pyridine adsorbed on α-cristobalite SiO2(101) with 4.9 F per nm² (coverage 0.61 × 10¹⁴ cm⁻², molecular state) was studied in r²SCAN+rVV10, where its energy cost of deforming the surface to its adsorbed geometry equals 1.13 eV, its adsorbate preparation energy equals 0.02 eV, its interaction energy of the deformed adsorbate and surface equals -1.77 eV and its adsorption energy contribution from nonlocal vdW correlation equals -0.28 eV.